Simulation summary

fluorinated monoclinic HfO2(-111), with 18.3 F per nm², surface Hf atom (bonded to 4 F and 4 O; 2.3 Å below the adsorbate-free surface's top heavy atom) beside intact adsorbed MeOH, coverage 0.76 per nm² by r²SCAN ΔSCF on r²SCAN+rVV10 geometries (remark: its lab check passed, but had no case like this; the surface is metastable, as it has a lower form; its calibration, in a metal, may not carry over; a bond of the surface opens; less sure for a transition metal in a compound) -> Hf 4f7/2 binding energy (referenced to the vacuum level of the adsorbate-free surface, calibrated to one measured line) 24.88 eV
α-cristobalite SiO2(101) with 4.9 Q³ silanols/nm², Hf atom (in C10H12HfLaO3; bonded to 3 O, and to 2 O of the surface) of the adsorbed product of the step Hf-O-H* + LaCp3 → Hf-O-La(C5H5)2* + CpH (earlier: HfCl4 binds at O-H and loses Cl as HCl, then H2O replaces the grafted group's Cl with OH, releasing HCl (three times)), coverage 0.61 per nm² by HSE06 ΔSCF on r²SCAN+rVV10 geometries (remark: its lab check passed, but had no case like this; its calibration, in a metal, may not carry over; the product may have lower forms; less sure, as electrons probably drifted into a level that the hole pulls down; less sure for a transition metal in a compound) -> Hf 4f7/2 binding energy (referenced to the vacuum level of the adsorbate-free surface, calibrated to one measured line) 22.48 eV